When BaSn₃S₄ in Cmcm, No. 63 is calculated with r2SCAN+rVV10, the electron effective mass is 0.30 m_0.

We ran r2SCAN+rVV10 on C₁₁H₁₄N₂OS in P1̄, No. 2 and found that its electron effective mass is 4.80 m_0.

When LiCuU₂O₂Se₂ in P4̄m2, No. 115 is calculated with r²SCAN, the electron effective mass is 0.79 m_0.

When Fr₂YAgI₆ in Fm3̄m, No. 225 is calculated with r2SCAN+rVV10, the electron effective mass is 0.42 m_0.